DFT results

HSE06 gives the Si-C pair (SiGe–CGe) in Ge (at the measured lattice, charge 0, C3v symmetry, local vibrational mode: the 2nd highest of 4, 2-fold degenerate) a harmonic frequency calculated in the 64-atom host supercell with one k-point of 529 cm^-1.
optB88-vdW//rev-vdW-DF2 predicts that the elementary step CH2NH2* → CHNH2* + H* on D0₂₃-type ZrAl3(110) with Al termination (remark: not checked against measurements) has a reaction energy for separately adsorbed reactants and products of 0.89 eV.
ωB97M-V/SMD//B3LYP-D4 predicts that the third transition state in the aqueous cleavage of the Ge-O bond of GeF3-OSi(OH)3 (a cluster model of a silicate of Ge) by H2O2 (keeping its O-O bond) (3 further explicit waters, etchant at 1 mol/L, associative path; at this point: 2 H transfers) has a WBI(Ge–O_leaving) of 0.45, an IAO charge on the central Ge atom of 1.81 e and an IAO charge on the leaving O of -0.90 e.
r2SCAN molecular dynamics predicts that one impact of a neutral 50 eV Ar atom on WSe2 (monolayer) (0° (normal) incidence, 1.12 Å from Se at the surface top and 1.16 Å from W 1.7 Å below the top, 0 K, depth below the topmost host atom, negative for positions above it) (remark: one trajectory, not a mean) has a distance from the projectile to the nearest atom at 23.7 fs of 1.65 Å, a distance from the projectile to the nearest atom at 30.3 fs of 1.65 Å, a distance from the projectile to the nearest atom at 90.8 fs of 2.11 Å, a distance from the projectile to the nearest atom at 173.2 fs of 3.15 Å, a distance from the projectile to the nearest atom at 243.8 fs of 2.49 Å and a distance from the projectile to the nearest atom at 300.1 fs of 4.28 Å.